Calculated properties

crystal & space group & case & theory & result & expt. \\
\hline
rhodium vanadate & P2₁ & gap: HSE06, wavelength: 589, thickness: 500 & an independent-particle absorption spectrum (r2SCAN, shifted to HSE06's gap) & calculated energy of the absorption threshold above the fundamental gap 0.12 eV; spread of the absorption onset energy E_onset between polarisations 0.19 eV; abs. coeff. (589 nm) 28.74 per μm; maximum theoretical power conversion efficiency (PCE) of a solar absorber layer 500 nm thick 28.0 %; refractive index at 589 nm 4.18; optical birefringence at 589 nm 0.242 & - \\
TiP2S6 & Fdd2 & gap: G0W0, wavelength: 589, thickness: 500 & an independent-particle absorption spectrum (r2SCAN, shifted to G0W0's gap) & calculated energy of the absorption threshold above the fundamental gap 0.02 eV; refractive index at 589 nm 2.61; optical birefringence at 589 nm 0.420 & - \\
NaTi₂O₄ & P1 & gap: HSE06, wavelength: 589, thickness: 500 & an independent-particle absorption spectrum (r2SCAN+U, shifted to HSE06's gap) & calculated energy of the absorption threshold above the fundamental gap 0.12 eV; refractive index at 589 nm 1.94; optical birefringence at 589 nm 0.252 & - \\
CsPbBiF₆ & P1̄ & gap: HSE06, wavelength: 589, thickness: 500 & an independent-particle absorption spectrum (r2SCAN, shifted to HSE06's gap) & calculated energy of the absorption threshold above the fundamental gap 0.18 eV; refractive index at 589 nm 1.71; optical birefringence at 589 nm 0.010 & - \\
LaCu₂BS₄ & I4̄2m & gap: HSE06, wavelength: 589, thickness: 500 & an independent-particle absorption spectrum (r2SCAN, shifted to HSE06's gap) & calculated energy of the absorption threshold above the fundamental gap 0.88 eV; spread of the absorption onset energy E_onset between polarisations 0.06 eV; abs. coeff. (589 nm) 0.22 per μm; maximum theoretical power conversion efficiency (PCE) of a solar absorber layer 500 nm thick 11.0 % & - \\
inverse spinel magnesium indium sulfide & Imma & gap: G0W0, wavelength: 450, thickness: 500 & an independent-particle absorption spectrum (r2SCAN, shifted to G0W0's gap) & calculated energy of the absorption threshold above the fundamental gap 0.18 eV; refractive index at 450 nm 2.70; optical birefringence at 450 nm 0.084 & - \\
LiSrSb & P6₃/mmc & gap: HSE06, wavelength: 589, thickness: 500 & an independent-particle absorption spectrum (r2SCAN, shifted to HSE06's gap) & calculated energy of the absorption threshold above the fundamental gap 0.46 eV; spread of the absorption onset energy E_onset between polarisations 0.53 eV; abs. coeff. (589 nm) 4.36 per μm; maximum theoretical power conversion efficiency (PCE) of a solar absorber layer 500 nm thick 18.0 %; refractive index at 589 nm 3.57; optical birefringence at 589 nm 0.394 & - \\
K₂P₂S₆ & Immm & gap: HSE06, wavelength: 589, thickness: 500 & an independent-particle absorption spectrum (r2SCAN+rVV10, shifted to HSE06's gap) & calculated energy of the absorption threshold above the fundamental gap 0.28 eV; spread of the absorption onset energy E_onset between polarisations 0.37 eV; abs. coeff. (589 nm) 0.00 per μm; maximum theoretical power conversion efficiency (PCE) of a solar absorber layer 500 nm thick 6.1 %; refractive index at 589 nm 2.21; optical birefringence at 589 nm 0.259 & - \\
Si₅As₃H & C2/m & gap: G0W0, wavelength: 589, thickness: 500 & an independent-particle absorption spectrum (r2SCAN+rVV10, shifted to G0W0's gap) & calculated energy of the absorption threshold above the fundamental gap 0.59 eV; refractive index at 589 nm 3.27; optical birefringence at 589 nm 0.355 & - \\
La₄Sn₂BrCl₃ & P3m1 & gap: HSE06, wavelength: 589, thickness: 500 & an independent-particle absorption spectrum (r2SCAN+rVV10, shifted to HSE06's gap) & calculated energy of the absorption threshold above the fundamental gap 0.41 eV; refractive index at 589 nm 3.03; optical birefringence at 589 nm 2.017 & - \\
LuWN₃ & R3c & gap: HSE06, wavelength: 589, thickness: 500 & an independent-particle absorption spectrum (r2SCAN+rVV10, shifted to HSE06's gap) & calculated energy of the absorption threshold above the fundamental gap 0.11 eV; spread of the absorption onset energy E_onset between polarisations 0.05 eV; abs. coeff. (589 nm) 0.00 per μm; maximum theoretical power conversion efficiency (PCE) of a solar absorber layer 500 nm thick 9.7 %; refractive index at 589 nm 3.59; optical birefringence at 589 nm 0.570 & - \\
Li₂(IO₃)₂(O₂) & P1 & gap: HSE06, wavelength: 589, thickness: 500 & an independent-particle absorption spectrum (r2SCAN, shifted to HSE06's gap) & calculated energy of the absorption threshold above the fundamental gap 0.05 eV; spread of the absorption onset energy E_onset between polarisations 0.02 eV; abs. coeff. (589 nm) 0.00 per μm; maximum theoretical power conversion efficiency (PCE) of a solar absorber layer 500 nm thick 0.1 %; Abbe number (νd) 27.2 & - \\
orthorhombic LuFeO₃ & - & gap: HSE06, wavelength: 589, thickness: 500 & an independent-particle absorption spectrum (r2SCAN+U, shifted to HSE06's gap) & calculated energy of the absorption threshold above the fundamental gap 0.02 eV; spread of the absorption onset energy E_onset between polarisations 0.14 eV; abs. coeff. (589 nm) 0.00 per μm; maximum theoretical power conversion efficiency (PCE) of a solar absorber layer 500 nm thick 0.5 %; refractive index at 589 nm 2.28; optical birefringence at 589 nm 0.062 & - \\
Li₂In₂GeSe₆ & Cc & gap: G0W0, wavelength: 589, thickness: 500 & an independent-particle absorption spectrum (r2SCAN+rVV10, shifted to G0W0's gap) & calculated energy of the absorption threshold above the fundamental gap 0.54 eV; refractive index at 589 nm 2.49; optical birefringence at 589 nm 0.067 & - \\
cesium oxide & P2₁/c & gap: HSE06, wavelength: 405, thickness: 500 & an independent-particle absorption spectrum (r2SCAN+rVV10, shifted to HSE06's gap) & calculated energy of the absorption threshold above the fundamental gap 0.54 eV; spread of the absorption onset energy E_onset between polarisations 0.16 eV; abs. coeff. (405 nm) 3.03 per μm; maximum theoretical power conversion efficiency (PCE) of a solar absorber layer 500 nm thick 5.5 %; refractive index at 405 nm 2.60; optical birefringence at 405 nm 0.465 & - \\
Ba₅SrO₂(CO₄)₂ & C2 & gap: HSE06, wavelength: 589, thickness: 500 & an independent-particle absorption spectrum (r2SCAN, shifted to HSE06's gap) & calculated energy of the absorption threshold above the fundamental gap 0.21 eV; refractive index at 589 nm 1.89; optical birefringence at 589 nm 0.016 & - \\
hafnium oxide & Pca2₁ & gap: HSE06, wavelength: 589, thickness: 500 & an independent-particle absorption spectrum (r2SCAN, shifted to HSE06's gap) & calculated energy of the absorption threshold above the fundamental gap 0.33 eV; spread of the absorption onset energy E_onset between polarisations 0.12 eV; abs. coeff. (589 nm) 0.00 per μm; maximum theoretical power conversion efficiency (PCE) of a solar absorber layer 500 nm thick 0.0 %; refractive index at 589 nm 2.12; optical birefringence at 589 nm 0.049 & HfO2 (phase not stated): refractive index = 1.95 (infrared) \\
RbAuCl₃ & I4/mmm & gap: HSE06, wavelength: 589, thickness: 500 & an independent-particle absorption spectrum (r2SCAN+rVV10, shifted to HSE06's gap) & calculated energy of the absorption threshold above the fundamental gap 0.06 eV; spread of the absorption onset energy E_onset between polarisations 0.81 eV; abs. coeff. (589 nm) 46.06 per μm; maximum theoretical power conversion efficiency (PCE) of a solar absorber layer 500 nm thick 22.1 %; optical birefringence at 589 nm 0.669 & - \\
Na₃RhH₄ & I4/mmm & gap: HSE06, wavelength: 589, thickness: 500 & an independent-particle absorption spectrum (r2SCAN, shifted to HSE06's gap) & calculated energy of the absorption threshold above the fundamental gap 0.01 eV; spread of the absorption onset energy E_onset between polarisations 0.30 eV; abs. coeff. (589 nm) 8.79 per μm; maximum theoretical power conversion efficiency (PCE) of a solar absorber layer 500 nm thick 31.2 %; refractive index at 589 nm 2.65; optical birefringence at 589 nm 0.593 & - \\
ordered Ba₀.₅Sr₀.₅S₂ & C2 & gap: HSE06, wavelength: 589, thickness: 500 & an independent-particle absorption spectrum (r2SCAN+rVV10, shifted to HSE06's gap) & calculated energy of the absorption threshold above the fundamental gap 0.35 eV; spread of the absorption onset energy E_onset between polarisations 0.25 eV; abs. coeff. (589 nm) 0.00 per μm; maximum theoretical power conversion efficiency (PCE) of a solar absorber layer 500 nm thick 5.3 %; refractive index at 589 nm 2.31; optical birefringence at 589 nm 0.513 & - \\
CsPbBiBr₆ & P2₁ & gap: HSE06, wavelength: 589, thickness: 500 & an independent-particle absorption spectrum (r2SCAN+rVV10, shifted to HSE06's gap) & calculated energy of the absorption threshold above the fundamental gap 0.09 eV; spread of the absorption onset energy E_onset between polarisations 0.11 eV; abs. coeff. (589 nm) 0.00 per μm; maximum theoretical power conversion efficiency (PCE) of a solar absorber layer 500 nm thick 0.1 %; refractive index at 589 nm 2.25; optical birefringence at 589 nm 0.038 & - \\
KTlCl₂ & P4/mmm & gap: HSE06, wavelength: 589, thickness: 500 & an independent-particle absorption spectrum (r2SCAN+rVV10, shifted to HSE06's gap) & calculated energy of the absorption threshold above the fundamental gap 0.04 eV; spread of the absorption onset energy E_onset between polarisations 0.66 eV; abs. coeff. (589 nm) 0.00 per μm; maximum theoretical power conversion efficiency (PCE) of a solar absorber layer 500 nm thick 1.5 %; Abbe number (νd) 17.7 & - \\
MgSiAsP & I2₁2₁2₁ & gap: HSE06, wavelength: 589, thickness: 500 & an independent-particle absorption spectrum (r2SCAN+rVV10, shifted to HSE06's gap) & calculated energy of the absorption threshold above the fundamental gap 0.84 eV; spread of the absorption onset energy E_onset between polarisations 0.15 eV; abs. coeff. (589 nm) 0.02 per μm; maximum theoretical power conversion efficiency (PCE) of a solar absorber layer 500 nm thick 6.5 %; refractive index at 589 nm 3.14; optical birefringence at 589 nm 0.067 & - \\
TlLuF₆ & P6̄ & gap: HSE06, wavelength: 589, thickness: 500 & an independent-particle absorption spectrum (r2SCAN+rVV10, shifted to HSE06's gap) & calculated energy of the absorption threshold above the fundamental gap 0.39 eV; spread of the absorption onset energy E_onset between polarisations 0.15 eV; abs. coeff. (589 nm) 0.00 per μm; maximum theoretical power conversion efficiency (PCE) of a solar absorber layer 500 nm thick 0.0 %; refractive index at 589 nm 1.66; optical birefringence at 589 nm 0.027 & - \\
Ta₂SeI₆ & P1̄ & gap: HSE06, wavelength: 589, thickness: 500 & an independent-particle absorption spectrum (r2SCAN+rVV10, shifted to HSE06's gap) & calculated energy of the absorption threshold above the fundamental gap 0.16 eV; spread of the absorption onset energy E_onset between polarisations 0.13 eV; abs. coeff. (589 nm) 11.64 per μm; maximum theoretical power conversion efficiency (PCE) of a solar absorber layer 500 nm thick 27.6 %; refractive index at 589 nm 3.16; optical birefringence at 589 nm 0.692 & - \\
Cs₂InAlH₆ & C2/m & gap: HSE06, wavelength: 589, thickness: 500 & an independent-particle absorption spectrum (r2SCAN, shifted to HSE06's gap) & calculated energy of the absorption threshold above the fundamental gap 0.00 eV; spread of the absorption onset energy E_onset between polarisations 2.01 eV; abs. coeff. (589 nm) 10.51 per μm; maximum theoretical power conversion efficiency (PCE) of a solar absorber layer 500 nm thick 32.2 %; refractive index at 589 nm 1.91; optical birefringence at 589 nm 0.336 & - \\
Zr2Br3Cl & Pm & gap: HSE06, wavelength: 589, thickness: 500 & an independent-particle absorption spectrum (r2SCAN+rVV10, shifted to HSE06's gap) & calculated energy of the absorption threshold above the fundamental gap 0.52 eV; refractive index at 589 nm 3.74; optical birefringence at 589 nm 2.191 & - \\
Bi2Si2O7 & P-1 & gap: HSE06, wavelength: 589, thickness: 500 & an independent-particle absorption spectrum (r2SCAN, shifted to HSE06's gap) & calculated energy of the absorption threshold above the fundamental gap 0.25 eV; refractive index at 589 nm 2.00; optical birefringence at 589 nm 0.051 & - \\
La₃BiS₆ & P2₁/m & gap: HSE06, wavelength: 589, thickness: 500 & an independent-particle absorption spectrum (r2SCAN+rVV10, shifted to HSE06's gap) & calculated energy of the absorption threshold above the fundamental gap 0.46 eV; spread of the absorption onset energy E_onset between polarisations 0.69 eV; abs. coeff. (589 nm) 0.65 per μm; maximum theoretical power conversion efficiency (PCE) of a solar absorber layer 500 nm thick 16.2 % & - \\
rhombohedral perovskite lanthanum gallate & - & gap: HSE06, wavelength: 589, thickness: 500 & an independent-particle absorption spectrum (r2SCAN, shifted to HSE06's gap) & calculated energy of the absorption threshold above the fundamental gap 0.19 eV; refractive index at 589 nm 2.10; optical birefringence at 589 nm 0.048 & - \\
MoTeSe & P6̄m2 & gap: HSE06, wavelength: 589, thickness: 500 & an independent-particle absorption spectrum (r2SCAN+rVV10, shifted to HSE06's gap) & calculated energy of the absorption threshold above the fundamental gap 0.70 eV; spread of the absorption onset energy E_onset between polarisations 0.26 eV; abs. coeff. (589 nm) 19.24 per μm; maximum theoretical power conversion efficiency (PCE) of a solar absorber layer 500 nm thick 15.0 %; refractive index at 589 nm 4.42; optical birefringence at 589 nm 0.748 & - \\
LuAcS₃ & Cmcm & gap: HSE06, wavelength: 589, thickness: 500 & an independent-particle absorption spectrum (r2SCAN+rVV10, shifted to HSE06's gap) & calculated energy of the absorption threshold above the fundamental gap 1.09 eV; spread of the absorption onset energy E_onset between polarisations 0.07 eV; abs. coeff. (589 nm) 0.00 per μm; maximum theoretical power conversion efficiency (PCE) of a solar absorber layer 500 nm thick 4.6 %; refractive index at 589 nm 2.61; optical birefringence at 589 nm 0.062 & - \\